First-principles data

According to r2SCAN+rVV10//rev-vdW-DF2, MoOCl3* dissociation to MoOCl2* + Cl* on NH/Mo(110) with 10.7 NH species/nm² (1.12 nm² surface supercell) (remark: the same calculation in rev-vdW-DF2 missed its lab check on clean surfaces' barriers; the layer rearranges into a higher form than its reference, and a lower one may exist) has an energy of the transition state relative to the gas-phase reactant of -2.80 eV and an energy of the transition state less that on the clean surface, both relative to the gas of 2.78 eV.
According to rev-vdW-DF2, the CH3CH(CH3)OH* → CH3CH(CH3)O* + H* step on the (0001) facet of Ru precovered with 1.3 hfac per nm² (1.59 nm² cell, hfac: hexafluoroacetylacetonate) (remark: this method missed its lab check on clean surfaces' barriers; the barrier may be too high, as the path starts above the reactants' lowest state; any barrier to entering the layer is left out) has an energy of the transition state relative to the gas-phase reactant of -0.35 eV.